Calculated properties

Within r2SCAN+rVV10 with HSE06 band edges, P4/nmm BiOF(001) on Fm-3m Cs2PtCl6(100) is found to have a valence band offset of BiOF with respect to Cs2PtCl6 of -1.14 eV.
a BaSn0.25Ti0.75O3/KTa0.5Sb0.5O3 heterostructure, pseudomorphic on BaSn0.25Ti0.75O3(001) was studied in a dielectric-dependent hybrid+SOC (remark: this method failed a lab check: barrier for electrons), where its conduction band offset of KTa0.5Sb0.5O3 with respect to BaSn0.25Ti0.75O3 equals 0.988 eV.
Within r2SCAN+rVV10, a tetragonal YSi2 (103)/monoclinic ScAl3N4 (010) [wurtzite (11-20)] junction is found to have a minimum interfacial distance of 1.79 Å and a dipole potential step across the interface of 1.57 eV.
Within r2SCAN+rVV10, P6/mmm LaZn5(0001) on P63/mmc Dy(0001) is found to have an interfacial work of separation of 2.86 J m-2, a minimum interfacial distance of 2.85 Å and a V_CPD of 1.33 eV.
Within DFT-r2SCAN, largely disordered Y3Nb in contact with a-Al2O3, interfacial oxygen 2 nm⁻² (remark: a learned potential made the glass; this method failed its lab check) is found to have an effective work function of 3.268 eV.
Within r2SCAN+rVV10, a rhombohedral Ga2O3 (0001)/cubic RuAl (111) junction, which rearranged (remark: carriers leaked into the film; this method missed its lab check) is found to have a high-frequency relative permittivity ε_∞ of the film normal to the interface of 4.12.
3C-SiC (110) with a ScNi2Ga overlayer was studied in r2SCAN with HSE06 band edges (remark: this method failed its lab check), where its barrier height Φ_Bn equals 0.52 eV and its barrier height Φ_Bp equals 1.70 eV.
Within r2SCAN with HSE06 band edges, GaN (0001) with a Zr3Cu4Si2 overlayer (remark: this method failed its lab check) is found to have a barrier height Φ_Bn of 0.39 eV and a barrier height Φ_Bp of 2.76 eV.
Within DFT-r2SCAN, Cd3Co in contact with a-HfO2 (remark: a learned potential made the glass; this method failed a lab check: effective work function on HfO₂) is found to have an effective work function of 3.904 eV.
P-3m1 SrMg2Bi2(0001) on R-3m YOF(0001) was studied in r2SCAN+rVV10, where its interfacial work of separation equals 0.46 J m-2, its minimum interfacial distance equals 1.99 Å and its dipole potential step across the interface equals 1.34 eV.
a Pd (111) coating on SiC (110) (zinc blende type) was studied in r2SCAN+rVV10 with HSE06 band edges, where its barrier height Φ_Bn equals 0.87 eV. Measurements on Pd on SiC (4H) find a Schottky barrier for electrons of 1.63 eV (laterally homogeneous contact).
Sc(0001) on ZrC(001) (rock salt structure) was studied in r2SCAN+rVV10, where its interfacial work of separation equals 2.78 J m-2, its W_adh (upper limit 2 × metal surface energy) equals 2.78 J m-2 and its metal–substrate distance equals 1.87 Å.
Within r2SCAN+rVV10, a rhombohedral SrSn2As2 (0001)/hexagonal LaZn5 (10-10) junction is found to have an interfacial work of separation of 1.01 J m-2, a minimum interfacial distance of 2.70 Å and a V_CPD of 0.55 eV.
Within HSE06+SOC, Hg0.5Mg0.5S/Zn0.75Cd0.25S0.8125Te0.1875 on GaAs(110) is found to have a conduction band offset of Zn0.75Cd0.25S0.8125Te0.1875 with respect to Hg0.5Mg0.5S of 0.568 eV, a valence band offset of Hg0.5Mg0.5S with respect to Zn0.75Cd0.25S0.8125Te0.1875 of -0.506 eV, a calculated bandgap of Hg0.5Mg0.5S of 2.008 eV and a calculated bandgap of Zn0.75Cd0.25S0.8125Te0.1875 of 2.070 eV.
Within DFT-r2SCAN, ZrB2 on AlN(0001) is found to have an interface energy E_int of 2.33 J m-2.
Within DFT-r2SCAN, Ge (100) with a Lu overlayer is found to have an interface energy E_int of -3.52 J m-2.
NiSi in contact with a-HfO2 was studied in DFT-r2SCAN (remark: a learned potential made the glass; this method failed a lab check: effective work function on HfO₂), where its effective work function equals 3.995 eV.
Within r2SCAN+rVV10, a cubic VH2 (111)/orthorhombic Sr2Ge (001) junction (remark: this method failed a lab check: work of separation) is found to have an interfacial work of separation of 1.04 J m-2.
GaP (110) with a Dy overlayer was studied in r2SCAN with HSE06 band edges (remark: this method failed a lab check: a barrier's change between two contacts on one III–V crystal; this method failed a lab check: a barrier's change between two nitrides or other such compounds on Si or Ge; 4f levels left out), where its barrier height Φ_Bn equals 1.29 eV and its barrier height Φ_Bp equals 0.95 eV.
Within DFT-HSE06, oxygen interstitial at the TiN(001)/Si(001) interface (1.35×10¹⁴ atoms/cm²) (remark: an idealized interface; the same calculation in r2SCAN failed its lab check) is found to have a barrier height for electrons (Φ_B,n) of 0.67 eV and a SBH for holes of 0.48 eV.
the tetragonal TiAl3 (112)/orthorhombic Ca2Ga2O5 (010) interface was studied in r2SCAN+rVV10 with HSE06 band edges (remark: this method failed a lab check: a barrier's change between two metals on one substrate), where its barrier height Φ_Bn equals 0.32 eV and its barrier height Φ_Bp equals 3.68 eV.
Within HSE06+SOC, a ZnMgSe (18.75% Zn)/MgS heterostructure, pseudomorphic on GaAs(001) is found to have a conduction band offset of MgS with respect to Zn0.1875Mg0.8125Se of 0.260 eV, a valence band offset of Zn0.1875Mg0.8125Se with respect to MgS of 1.056 eV, a calculated bandgap of Zn0.1875Mg0.8125Se of 3.219 eV and a calculated bandgap of MgS of 4.534 eV.
Within DFT-r2SCAN, crystalline TiAlN2 on amorphous ZrO2 with 4.5 O/nm² between them (remark: a learned potential made the glass) is found to have a separated-electrode WF of 6.309 eV.
a tetragonal CuBSe2 (110)/orthorhombic Ba3P4 (010) junction was studied in r2SCAN+rVV10, where its interfacial work of separation equals 0.53 J m-2, its minimum interfacial distance equals 2.21 Å and its dipole potential step across the interface equals 1.26 eV.
the tetragonal PdHg (101)/tetragonal HgCdTe2 (100) [zincblende (110)] interface was studied in r2SCAN+rVV10 with HSE06 band edges (remark: this method failed a lab check: a barrier's change between two metals on one substrate), where its barrier height Φ_Bn equals -0.20 eV and its barrier height Φ_Bp equals 0.64 eV.
Within HSE06+SOC, InAs0.375P0.625/In0.8125Al0.1875As0.75P0.25 on InP(001) is found to have a conduction band offset of In0.8125Al0.1875As0.75P0.25 with respect to InAs0.375P0.625 of 0.077 eV, a valence band offset of InAs0.375P0.625 with respect to In0.8125Al0.1875As0.75P0.25 of -0.047 eV, a calculated bandgap of InAs0.375P0.625 of 0.956 eV and a calculated bandgap of In0.8125Al0.1875As0.75P0.25 of 0.986 eV.
Within r2SCAN+rVV10 with HSE06 band edges, 4H SiC (11-20) covered by hexagonal CdSe (11-20) is found to have a valence band offset of CdSe with respect to SiC of -0.22 eV and a conduction band offset of CdSe with respect to SiC of -1.90 eV.
a BaSnO3/Sr0.5Pb0.5SnO3 heterostructure, pseudomorphic on Sr0.5Pb0.5SnO3(001) was studied in a dielectric-dependent hybrid+SOC, where its valence band offset of BaSnO3 with respect to Sr0.5Pb0.5SnO3 equals -0.992 eV, its calculated bandgap of BaSnO3 equals 3.394 eV and its calculated bandgap of Sr0.5Pb0.5SnO3 equals 3.290 eV.
S-doped MoSi2(001)/Si(110) interface (S on Si site) (1.59×10¹⁴ atoms/cm²) was studied in DFT-HSE06 (remark: the contact is strongly strained; the reference site may not be converged; an idealized interface; the same calculation in r2SCAN failed its lab check), where its segregation energy relative to bulk silicon equals -2.16 eV, its dopant energy at the interface relative to that in bulk MoSi2 equals -1.80 eV and its partition energy in MoSi2 relative to Si equals -0.37 eV.
Within HSE06+SOC, a GaSb/In0.25Al0.6875Ga0.0625P0.3125Sb0.6875 heterostructure, pseudomorphic on GaSb(110) is found to have a conduction band offset of In0.25Al0.6875Ga0.0625P0.3125Sb0.6875 with respect to GaSb of 0.310 eV, a valence band offset of GaSb with respect to In0.25Al0.6875Ga0.0625P0.3125Sb0.6875 of 0.492 eV, a calculated bandgap of GaSb of 0.593 eV and a calculated bandgap of In0.25Al0.6875Ga0.0625P0.3125Sb0.6875 of 1.395 eV.
the Ge/Si(111) heterojunction with In on an interfacial Ge or Si site (1.95×10¹⁴ atoms/cm²) was studied in DFT-r2SCAN, where its site energy w.r.t. the main interface site (substitutional, bulk-like Si) equals 0.42 eV, its energy change on moving the solute from the main interface site to a substitutional site in the 6th Si atomic layer equals 0.41 eV, its ΔE (substituting for Si in Si atomic layer 3, relative to the main interface site) equals 0.37 eV, its energy at the substitutional site in the second Si atomic layer relative to the main interface site equals 0.33 eV, its substitutional impurity energy in the first atomic plane of silicon, referenced to the principal interfacial site equals 0.22 eV and its substitutional impurity energy in the first atomic plane of germanium, referenced to the principal interfacial site equals 0.08 eV.
Within HSE06+SOC, an Al0.875Ga0.125As0.5625P0.4375/In0.0625Al0.3125Ga0.625P heterostructure, pseudomorphic on GaAs(110) is found to have a conduction band offset of In0.0625Al0.3125Ga0.625P with respect to Al0.875Ga0.125As0.5625P0.4375 of 0.105 eV, a valence band offset of Al0.875Ga0.125As0.5625P0.4375 with respect to In0.0625Al0.3125Ga0.625P of -0.109 eV, a calculated bandgap of Al0.875Ga0.125As0.5625P0.4375 of 1.983 eV and a calculated bandgap of In0.0625Al0.3125Ga0.625P of 1.979 eV.